Simulation summary

Formula; Symmetry; Case; Method; Remark; Conduction-band effective mass [m_e]
SrPbTi2O6; No. 123; +2.4% biaxial strain in the (001) plane; PBE; doubtful; 0.69